First-principles data

Q: What does r²SCAN (Freysoldt) give for vacant triply coordinated oxygen site next to a single Ti atom in HfO$_{2}$ with Δμ(O) set to −2.8 eV (remark: Fermi level 2 eV below the conduction edge)?
A: The formation energy is 2.86 eV.